| Compound | Space group | Case | Theory | Volume per atom [Å^3/atom] |
|---|---|---|---|---|
| Fe3 Pt1 Zr8 | C222 | - | MACE-MPA-0 (machine-learned potential) | 19.3 |
| Hf5 Se8 Zr1 | P1 | +0.5% uniaxial strain along [001] | r²SCAN | 22.0 |